Calculated properties

Rh on the Ti site (RhTi) (3-fold site) in C5Ti8 (R-3m) (1 of 16 replaced) was studied in DFT-LDA (remark: doubtful: it includes the strain energy of another functional's geometry), where its ΔE_sub equals 0.97 eV.
Within MACE-MPA-0 (machine-learned potential), Hf on the Pd site (HfPd) in AlPd (P2_13) (1 of 16 replaced) is found to have a ΔE_sub of 2.17 eV.
Zn on the Al site (Zn_Al) in AlV7 (R-3m) (1 of 4 replaced) was studied in DFT-LDA (remark: doubtful: it includes the strain energy of another functional's geometry), where its ΔE_sub equals 0.53 eV.
Te substituting for S (next to 2 Cd and 2 Zn) in Cd3Zn3S2Se4 (Pm) (1 in 4) was studied in PET-MAD-S 1.6 (machine-learned potential), where its ΔE_sub equals 1.02 eV.
Ca on the Ba site (CaBa) in Ba4O3 (P-43m) (1 of 16 replaced) was studied in PET-OMat-S (machine-learned potential), where its ΔE_sub equals -0.29 eV.
Within r²SCAN, Li on the Zn site (LiZn) in NbPt9Zn2 (P4/mmm) (1 of 4 replaced) is found to have a ΔE_sub of -0.10 eV.
Sr on the Ca site (SrCa) in Ag2BaCaZn2 (C2/m) (1 of 4 replaced) was studied in vdW-DF3-opt2 (remark: doubtful: it includes the strain energy of another functional's geometry), where its ΔE_sub equals 0.29 eV.
Within WC, Hf substituting for Cu in chalcopyrite CuInS2 (I-42d) (1 in 8) (remark: doubtful: it includes the strain energy of another functional's geometry) is found to have a ΔE_sub of 0.66 eV.
Within PET-OMat-S (machine-learned potential), Zr substituting for Sc in Sc2Rh5B2Ge (P4/mbm) (1 in 8) is found to have a ΔE_sub of 0.37 eV.
Bi on the Sb site (BiSb) in BeHSbSr (P3m1) (1 of 9 replaced) was studied in SCAN (remark: doubtful: it includes the strain energy of another functional's geometry), where its ΔE_sub equals 0.52 eV.
Cd substituting for Zn (site 1 of 2) in Zn2In2S5 (R3m) (1 in 8) was studied in HSE06+D3(BJ), where its ΔE_sub equals 0.43 eV.
Within HSE, Ti substituting for Al in Ga3AlP3Sb (Amm2) (1 in 4) is found to have a ΔE_sub of 0.70 eV.
Within PET-MAD-S 1.6 (machine-learned potential), Se on the Te site (SeTe) in Hf5Te4 (I4/m) (1 of 12 replaced) is found to have a ΔE_sub of -0.64 eV.
Within r²SCAN, Rh on the Co site (RhCo) in CoInSc3 (P6_3/mmc) (1 of 6 replaced) is found to have a ΔE_sub of -1.16 eV.
Within GGA-PBEsol, Zn substituting for Si in Co2FeSi (Fm-3m) (1 in 8) is found to have a ΔE_sub of 0.85 eV.
Hf on the In site (HfIn) in In2Pt (Fm-3m) (1 of 16 replaced) was studied in BLYP (remark: doubtful: it includes the strain energy of another functional's geometry), where its ΔE_sub equals -1.13 eV.